With r²SCAN, we obtain for the (10-11) face of Co$_2$Ag in P-3m1 (8.9 Å thick film) a mean distance to the nearest neighbour of 2.466 Å, a distance between the film's outermost nuclei of 7.876 Å and a shortest distance between two atoms of 2.370 Å.